Calculations on a silicon dopant on a hafnium site (Si_Hf) in monoclinic HfO2 (total spin moment of 1 μB in the +1 charge state and 0 μB in the 0 charge state) with HISS (remark: the host also self-traps holes; such barriers missed their lab check, and real ones can be far lower) yield a classical h⁺ capture barrier (CCD curve crossing, q_initial = 0) of 0.01 eV and a Marcus-theory energy barrier to hole capture, initial charge 0 of 0.03 eV.